* Ge<sub>3</sub>S<sub>2</sub>Se<sub>6</sub>Sn, sheet: PBEsol+D3 (remark: doubtful: it includes the strain energy of another functional's geometry) mixing enthalpy ΔH<sub>mix</sub> with respect to Sn<sub>2</sub>SSe<sub>3</sub> and Ge<sub>2</sub>SSe<sub>3</sub> in the same 2D structure 12.17 meV per atom